crystal	space group	case	method	remark	energy of substitution [eV]
hexagonal-diamond germanium	-	substitutional B atom, substituted fraction x = 1/48	vdW-DF-cx	doubtful: it includes the strain energy of another functional's geometry	0.70
rock-salt scandium monoselenide	#225	Nb incorporated on the Sc sublattice, substituted fraction x = 1/16	HSE06	doubtful	2.21
TiVMo2O6	R3	Hf substituting for Ti, 1 in 4	r2SCAN+rVV10	doubtful: the cells may differ in a second way, such as a distortion that only some of them made, so their differences needn't come from the stated change	-0.68
Tl3TaS4	I-43m	Mo substituting for Ta, 1 in 4	HSE06	doubtful: it includes the strain energy of another functional's geometry	2.46
ZrSnS2Se2	#9	Sb incorporated on the Sn sublattice, substituted fraction x = 1/4	AM05	doubtful: it includes the strain energy of another functional's geometry	0.44
ZrSbSe	#12	Ge incorporated on the Sb sublattice, substituted fraction x = 1/10	r2SCAN	-	0.36
CsVN2	Fd-3m	Zr substituting for V, 1 in 8	PET-OMat-S (machine-learned potential)	-	0.14
AlB2-type vanadium diboride	#191	Al incorporated on the B sublattice, substituted fraction x = 1/16	HSE06	-	4.66
YAuAl	#62	Pt incorporated on the Au sublattice, substituted fraction x = 1/8	LDA	doubtful: it includes the strain energy of another functional's geometry	-0.77
TiFeIrGa	F-43m	Pt substituting for Ir, 1 in 8	r2SCAN+rVV10	doubtful: it includes the strain energy of another functional's geometry	0.37
SrPtZn	#62	Pd incorporated on the Pt sublattice, substituted fraction x = 1/8	PBEsol	-	0.42
CmSe2	#129	Te incorporated on the Se sublattice (8-fold site), substituted fraction x = 1/16	PBEsol	-	0.57
KNaCu2Te2	#164	Sb incorporated on the Te sublattice, substituted fraction x = 1/8	LDA	doubtful: it includes the strain energy of another functional's geometry	1.12
NaLa2TaO6	#146	F incorporated on the O sublattice (site 1 of 2), substituted fraction x = 1/24	r2SCAN	doubtful: it includes the strain energy of another functional's geometry	0.85
A15 Mo3Al	-	Sn incorporated on the Mo sublattice, substituted fraction x = 1/24	SG4	doubtful: it includes the strain energy of another functional's geometry	2.02
hcp aluminum	-	substitutional Pb atom, substituted fraction x = 1/48	r2SCAN-L	doubtful: it includes the strain energy of another functional's geometry	1.94
Ti2MoAl5	P4/mmm	Zr substituting for Ti (site 2 of 2), 1 in 8	HSE06	-	0.26
vanadium aluminum carbide MAX phase	-	Ta incorporated on the vanadium sublattice, substituted fraction x = 1/16	MACE-MPA-0 (machine-learned potential)	-	0.10
MgLa2Pt3Zn4	#21	Al incorporated on the Zn sublattice (site 1 of 3), substituted fraction x = 1/12	PBEsol	-	-0.58
CrPt4PdP	P4/mmm	Ir substituting for Pt, 1 in 16	PBEsol	-	0.30
GaAl3B2As6	#156	C incorporated on the As sublattice (site 6 of 6), substituted fraction x = 1/18	HSE06	doubtful: it includes the strain energy of another functional's geometry	1.68
MgTi2Ir2Co2Al	#115	Zn incorporated on the Al sublattice, substituted fraction x = 1/4	N12	doubtful: it includes the strain energy of another functional's geometry	1.13
Mg2Au9Ag	#123	Cd incorporated on the Mg sublattice, substituted fraction x = 1/4	r2SCAN-L	doubtful: it includes the strain energy of another functional's geometry	0.90
Rb2VCl4Br2	#139	Sr incorporated on the Rb sublattice, substituted fraction x = 1/8	r2SCAN	doubtful: the cells may be in different spin or electronic states, so their differences needn't come from the stated change	-3.30